When a complex of a Sr substitutional on Hf and a S substitutional on O (SrHf–SO) in monoclinic hafnia is calculated with r²SCAN, the metastable transition level above valence band (+3/+2) is 0.40 eV, the metastable transition level above valence band (+2/+1) is 1.64 eV, the metastable transition level above valence band (+1/0) is 0.91 eV, the metastable transition level above valence band (0/-1) is 2.09 eV and the metastable transition level above valence band (-1/-2) is 1.56 eV.